We ran r²SCAN on the lanthanum magnesium tin nitride LaMg2SnN (P4/mmm, #123) and found that its unscreened plasma energy of free electrons is 1.82 eV, its least unscreened plasma energy over polarisations is 0.97 eV, its lowest plasmon is 11.68 eV, its sunlight absorbed by an opaque piece is 56 %, its daylight through a 10 nm film is 27 % and its width of hyperbolic range is 0.00 eV.
We ran r²SCAN on YIr2Al9 intermetallic (I41/amd, #141) and found that its unscreened plasma energy of free electrons is 2.38 eV, its least unscreened plasma energy over polarisations is 2.02 eV, its lowest plasmon is 17.58 eV, its sunlight absorbed by an opaque piece is 39 %, its daylight through a 10 nm film is 16 % and its width of hyperbolic range is 0.00 eV.
When Y5Ge2B8 (P4/mbm, #127) is calculated with r²SCAN, the unscreened plasma energy of free electrons is 2.70 eV, the least unscreened plasma energy over polarisations is 2.43 eV, the lowest plasmon is 17.27 eV, the sunlight absorbed by an opaque piece is 53 %, the daylight through a 10 nm film is 32 % and the width of hyperbolic range is 0.00 eV.
We ran r²SCAN on V4PtGa intermetallic (Cmc21, #36) and found that its unscreened plasma energy of free electrons is 2.40 eV, its least unscreened plasma energy over polarisations is 1.50 eV, its lowest plasmon is 15.97 eV, its sunlight absorbed by an opaque piece is 39 %, its daylight through a 10 nm film is 15 % and its width of hyperbolic range is 0.00 eV.
When Mg5Pt2AgIn2 intermetallic (P4/mbm, #127) is calculated with r²SCAN, the unscreened plasma energy of free electrons is 5.15 eV, the least unscreened plasma energy over polarisations is 4.40 eV, the lowest plasmon is 11.28 eV, the plasmonic quality −ε1/ε2 at 633 nm is 1.6, the sunlight absorbed by an opaque piece is 19 % and the daylight through a 10 nm film is 27 %.
When the lanthanum magnesium cobalt germanide LaMgCo2Ge2 (P4mm, #99) is calculated with r²SCAN, the unscreened plasma energy of free electrons is 3.07 eV, the least unscreened plasma energy over polarisations is 2.01 eV, the lowest plasmon is 14.66 eV, the sunlight absorbed by an opaque piece is 52 %, the daylight through a 10 nm film is 30 % and the width of hyperbolic range is 0.00 eV.
When CaSc4Al5 intermetallic (P4/mmm, #123) is calculated with r²SCAN, the unscreened plasma energy of free electrons is 3.28 eV, the least unscreened plasma energy over polarisations is 2.00 eV, the lowest plasmon is 13.99 eV, the plasmonic quality −ε1/ε2 at 633 nm is 0.06, the sunlight absorbed by an opaque piece is 43 % and the daylight through a 10 nm film is 19 %.
When MnAu7 (I4/mmm) is calculated with r²SCAN, the unscreened plasma energy of free electrons is 7.31 eV, the least unscreened plasma energy over polarisations is 6.79 eV, the plasmonic quality −ε1/ε2 at 633 nm is 1.1, the sunlight absorbed by an opaque piece is 27 %, the daylight through a 10 nm film is 39 % and the width of hyperbolic range is 0.00 eV.
When Mg2Ga7 intermetallic (P-31m, #162) is calculated with r²SCAN, the unscreened plasma energy of free electrons is 8.13 eV, the least unscreened plasma energy over polarisations is 6.31 eV, the lowest plasmon is 13.43 eV, the plasmonic quality −ε1/ε2 at 633 nm is 0.98, the sunlight absorbed by an opaque piece is 18 % and the daylight through a 10 nm film is 10 %.
When Ag3SnSe2S2 (C2) is calculated with r2SCAN+rVV10, the unscreened plasma energy of free electrons is 2.47 eV, the least unscreened plasma energy over polarisations is 2.38 eV, the lowest plasmon is 14.39 eV, the sunlight absorbed by an opaque piece is 73 %, the daylight through a 10 nm film is 68 % and the width of hyperbolic range is 0.00 eV.
When the thorium germanide ThGe2 (Cmmm, #65) is calculated with r²SCAN, the unscreened plasma energy of free electrons is 3.37 eV, the least unscreened plasma energy over polarisations is 1.90 eV, the lowest plasmon is 15.51 eV, the sunlight absorbed by an opaque piece is 43 %, the daylight through a 10 nm film is 24 % and the width of hyperbolic range is 0.00 eV.
When Ti6PdPt intermetallic (Pm-3, #200) is calculated with r²SCAN, the unscreened plasma energy of free electrons is 3.11 eV, the least unscreened plasma energy over polarisations is 3.03 eV, the lowest plasmon is 13.41 eV, the plasmonic quality −ε1/ε2 at 633 nm is 0.49, the sunlight absorbed by an opaque piece is 36 % and the daylight through a 10 nm film is 23 %.
When CaLa2Ir9 intermetallic (R-3m, #166) is calculated with r²SCAN, the unscreened plasma energy of free electrons is 3.15 eV, the least unscreened plasma energy over polarisations is 2.95 eV, the plasmonic quality −ε1/ε2 at 633 nm is 0.18, the sunlight absorbed by an opaque piece is 37 %, the daylight through a 10 nm film is 16 % and the width of hyperbolic range is 0.00 eV.
We ran r²SCAN on YMg2CBi (P4/mmm, #123) and found that its unscreened plasma energy of free electrons is 2.09 eV, its least unscreened plasma energy over polarisations is 1.60 eV, its lowest plasmon is 14.86 eV, its sunlight absorbed by an opaque piece is 55 %, its daylight through a 10 nm film is 21 % and its width of hyperbolic range is 0.00 eV.
When Rh3PtGa intermetallic (C2/c, #15) is calculated with r²SCAN, the unscreened plasma energy of free electrons is 2.99 eV, the least unscreened plasma energy over polarisations is 2.71 eV, the plasmonic quality −ε1/ε2 at 633 nm is 0.55, the sunlight absorbed by an opaque piece is 28 %, the daylight through a 10 nm film is 14 % and the width of hyperbolic range is 0.00 eV.
When Y3Ga9Al2 (Immm) is calculated with r²SCAN, the unscreened plasma energy of free electrons is 4.40 eV, the least unscreened plasma energy over polarisations is 3.65 eV, the lowest plasmon is 14.31 eV, the plasmonic quality −ε1/ε2 at 633 nm is 0.35, the sunlight absorbed by an opaque piece is 30 % and the daylight through a 10 nm film is 14 %.